Calculated properties

r2SCAN meta-GGA predicts that an O atom (bonded to 1 In, 1 Ga and 1 Zn; 2.95 Å from the defect) at interstitial H (charge -1; as H on metal; nearest metals In at 1.7 Å, Zn at 3.0 Å, Ga at 3.2 Å, Zn at 3.4 Å and Zn at 3.5 Å) in a-InGaZnO₄ (cooling rate 270 K/ps) (remark: such values missed their lab check; a learned potential made the glass; usually not the lowest form at this charge) has an electric quadrupole coupling constant C_Q of the O-17 nucleus of 3.41 MHz and a quadrupolar asymmetry parameter η_Q of 0.83.